DFT results

We ran r2SCAN+D4 on ordered GaTe₀.₂₅Se₀.₅S₀.₂₅ (P3m1, trigonal) and found that its V/N is 25.3 A^3/atom.